Calculated properties

Compound  Space group  Case  Theory  Remark  Result
Tl2TiBr6  C2/m  at the lattice parameters of Tl2ZrBr6  WC  -  calculated minimum direct band gap 1.471 eV
In3TeS2  C2/m  -  r²SCAN+D3(BJ)  -  calculated bandgap energy 1.1 eV
BaSrPd2Si2Ge4  Amm2  -  HSE06  -  D(E) averaged from about 0.4 eV below to about 0.4 eV above EF 0.308 states/eV per atom
Zr3Ti3SiAs2  P-62m  -  SevenNet-0 (machine-learned potential)  -  minimum optical phonon frequency ω_min at the Γ point (imaginary modes negative) 106.5 cm-1
AuGaTe2  I-42d  -  PBEsol+D3  without LO-TO splitting  highest Γ-point phonon frequency 204 cm-1
Pt2NiCuAl2  R3m  [1-100]–[11-20] shear strain: +2.25%  r2SCAN  without LO-TO splitting  highest Γ-point phonon frequency 330 cm-1
Pd3Al  I4/mcm  -  r²SCAN+SOC  -  enthalpy of formation -0.6 eV atom⁻¹
NbAl2  P6/mmm  -  PBEsol  -  D(E) averaged from about 0.4 eV below to about 0.4 eV above EF 0.639 states/eV per atom
Na2LiPSe4  I-4  -  PBEsol  without LO-TO splitting  highest Γ-point phonon frequency 416 cm-1
Co2WSi6  C222  -  PBEsol  -  minimum optical phonon frequency ω_min at the Γ point (imaginary modes negative) -48.74 cm-1
Ba2MgO2I2  I4/mmm  -  r2SCAN  -  minimum optical phonon frequency ω_min at the Γ point (imaginary modes negative) 51.20 cm-1; relative permittivity εr (electronic contribution, averaged over directions) 3.841; n∞ (orientational average) 1.960; ne − no -0.001
Hf4InSnN2  P-6m2  -  PET-OMat-S (machine-learned potential)  -  minimum optical phonon frequency ω_min at the Γ point (imaginary modes negative) 49.57 cm-1
SrCdSbH  P3m1  -  HLE17  -  calculated minimum direct band gap 1.468 eV
HgScAu2Si2  P-6m2  +4.5% biaxial strain in the (0001) plane  M06-SX  -  D(E) averaged from about 0.2 eV below to about 0.2 eV above EF 0.234 states/eV per atom
CoNiTe2O2  P4mm  -  PBEsol  -  volume 17 Å³/atom
SrCuGe  P-6m2  -  r²SCAN+SOC  -  enthalpy of formation -0.5 eV atom⁻¹
Ca6Se5  C2/m  -  LDA  -  ω_max(Γ) of the simulation cell 258.7 cm-1
MgCd2Zn2S5  Imm2  -  HSEsol  -  average electron effective mass 0.20 m_e
HfZrSi2  Amm2  at the lattice parameters of HfZrGa2  HSE06  -  calculated bandgap energy 0.0 eV
NbCu4  I4/m  -  AM05  -  D(E) averaged from about 0.2 eV below to about 0.2 eV above EF 0.665 states/eV per atom
tantala (Ta2O5)  Cmmm  [001]–[100] shear strain: +4.5%  r2SCAN  -  average nearest-neighbor distance 1.933 angstrom; min. O–1NN distance 1.899 angstrom; longest O–neighbour distance in the first coordination sphere 2.203 angstrom
CaIn3  Fm-3m  -  LDA  doubtful  D(E) averaged from about 0.2 eV below to about 0.2 eV above EF 0.522 states/eV per atom; average electron speed at the Fermi level 9.304 10⁵ m/s
Pd6AgAu3Sb2  Cm  -  PBEsol  -  K0 162 GPa
Co4HfTiSi4  Cmmm  -  PBEsol  -  minimum optical phonon frequency ω_min at the Γ point (imaginary modes negative) 115.8 cm-1; λe-ph 0.239; electronic mean free path ℓ at 300 K 8.020 nm
GaAl2P3  Immm  -  MS0  -  D(E) averaged from about 0.2 eV below to about 0.2 eV above EF 0.390 states/eV per atom
ZrRuFeSn  F-43m  -  HSEsol  -  calculated minimum direct band gap 1.220 eV; isotropic shear modulus μ (Hill approximation) 131.2 GPa; Hill-averaged Young's modulus 326.7 GPa; elastic constant C11 376.1 GPa; elastic constant C12 131.6 GPa; elastic constant C44 137.6 GPa
WFe2Ni  I4/mmm  -  r2SCAN  -  enthalpy of formation 0.2 eV atom⁻¹
WTi4  C2/m  -  HSE06  -  Debye temperature derived from elastic moduli 370.2 K
CsPb2F5  I4/mmm  uniaxial strain ∥ [100]: -1.6%  v2-sregTM  -  calculated minimum direct band gap 3.744 eV
inverse perovskite Ca3SnO  -  +0.75% equibiaxial strain in (110)  LDA  -  strain energy 1.028 meV atom⁻¹; direction-averaged in-plane stress σip (positive for tension) 1.054 GPa
NaGaSe2  I-42d  -  r2SCAN  -  calculated density 3.940 g/cc; average nearest-neighbor distance 2.531 angstrom; lattice parameter a 6.635 angstrom; cell length c 9.599 angstrom; average of the 4 shortest interatomic distances from the Na site 2.896 angstrom
Ta5TiC3  P3m1  -  HSE06  -  calculated bandgap energy 0.0 eV